At the MACE-MPA-0 (machine-learned potential) level, MgZnO2 in R-3m (+0.5% uniaxial strain along [11-20]) shows an energy relative to the unstrained cell of 0.170 meV/atom and a uniaxial stress, positive in tension of 1.102 GPa.
At the r2SCAN level, Mn3Pt in P63/mmc (+1.5% uniaxial strain parallel to [1-100]) (remark: doubtful: it includes the strain energy of another functional's geometry) shows an energy relative to the unstrained cell of -2.471 meV/atom.
According to MACE-MPA-0 (machine-learned potential), zinc-blende AlP in F-43m (+1% biaxial strain in the (110) plane) has an energy relative to the unstrained cell of 2.385 meV/atom and a mean in-plane stress, positive in tension of 1.838 GPa.
According to SevenNet-l3i5 (machine-learned potential), KLiTe in P4/nmm (biaxial ε_∥ = -2%, (001) plane) has an energy relative to the unstrained cell of 2.509 meV/atom and a mean in-plane stress, positive in tension of -0.670 GPa.
According to PBE, Nb8C3N5 in Pmmm (biaxial ε_∥ = +1%, (001) plane) (remark: doubtful) has an energy relative to the unstrained cell of 2.802 meV/atom.
According to PET-MAD-S 1.6+D3(BJ) (machine-learned potential), InGa2Al3As6 in Pm (+3% shear deformation between [010] and [001]) has an energy relative to the unstrained cell of 2.263 meV/atom and a shear stress of 1.020 GPa.
According to PET-OMAD-S (machine-learned potential), ordered Zr0.5Ti0.5N in R-3m (-1.2% uniaxial strain parallel to [11-20]) has an energy relative to the unstrained cell of 1.369 meV/atom and a uniaxial stress, positive in tension of -3.527 GPa.
According to PBE, In3P2As in Cm (biaxial ε_∥ = -2%, (001) plane) has an energy relative to the unstrained cell of 8.064 meV/atom and a mean in-plane stress, positive in tension of -2.373 GPa.
At the MACE-MPA-0 (machine-learned potential) level, Ti3Al in P63/mmc (-2.25% biaxial strain in the (0001) plane, other dimensions held) shows an energy relative to the unstrained cell of 18.69 meV/atom and a mean in-plane stress, positive in tension of -8.490 GPa.
At the PET-MAD-S 1.6 (machine-learned potential) level, TiGeN2O in Cm (+3% shear deformation between [001] and [010]) shows an energy relative to the unstrained cell of 1.157 meV/atom and a shear stress of 0.890 GPa.
At the PET-OMat-S (machine-learned potential) level, Re2MoO9 in P4/mmm (biaxial ε_∥ = +4.5%, (110) plane) shows an energy relative to the unstrained cell of 62.92 meV/atom and a mean in-plane stress, positive in tension of 13.12 GPa.
According to SevenNet-0 (machine-learned potential), aluminum trihydride in Pnnm (-1% uniaxial strain parallel to [100]) has an energy relative to the unstrained cell of 0.161 meV/atom and a uniaxial stress, positive in tension of -0.531 GPa.